DFT results

Within r2SCAN+rVV10, stibnite Sb2S3 (Pnma) is found to have an energy above hull of 0.0 meV/atom, a cohesive energy of 3.28 eV/atom, a density of 4.56 g/cm³ and a formation energy with spin-orbit coupling of -0.309 eV/atom. As measured, Sb2S3 (Pnma) has a cohesive energy of 3.12 eV per atom (heats of formation), a density of 4.64 g/cm³ (288 to 298 K) and a formation enthalpy of -34.656 kcal/mol (antimonite, 298 K).